Calculated properties

With LDA on r2SCAN+rVV10 geometries, we obtain for a free film of α (corundum, R-3c) Ga2O3 (bare, from bulk and surface energies alone) (remark: the same calculation in r2SCAN+rVV10 missed its lab check; probably wrong, as the bulk phases come out in the wrong order) a thickness above which it is more stable than the β (C2/m) phase (at that phase's density) of 28 nm.